Calculations on Cs3VTe4 (Cmc21) with r²SCAN+rVV10 yield a formation energy of -0.94 eV per atom.

With DFT-r2SCAN, we obtain for Ca4N2F (P4/mmm) a formation energy of -1.49 eV per atom.